Calculated properties

| crystal | symmetry | case | functional | remark | result |
|---|---|---|---|---|---|
| Ta$_{7}$BiO$_{19}$ | P$\bar{6}$c2 | electron trapped by its own lattice distortion | DFT (r2SCAN) | the carrier may be free | polaron stabilization energy 0.20 eV; energy level below the conduction band minimum 0.56 eV; lattice distortion energy 0.36 eV |
| PtAgO$_{2}$ | P2/m | electron trapped by its own lattice distortion | DFT (r2SCAN) | no self-trapped carrier was found | polaron stabilization energy 0.00 eV |